Computed values

r2SCAN+rVV10 with HSE06 band edges predicts that a film of CaMg₂As₂(0001) on ZrSe₂(0001) has a valence band offset Ev(CaMg₂As₂) − Ev(ZrSe₂) of 0.619 eV and a conduction band offset Ec(CaMg₂As₂) − Ec(ZrSe₂) of 1.62 eV. r2SCAN+rVV10 with HSE06 band edges predicts that a film of CaCd₂P₂(0001) on Cu₃PSe₄(010), lattice match 2 has a valence band offset Ev(CaCd₂P₂) − Ev(Cu₃PSe₄) of 0.490 eV and a conduction band offset Ec(CaCd₂P₂) − Ec(Cu₃PSe₄) of 1.04 eV.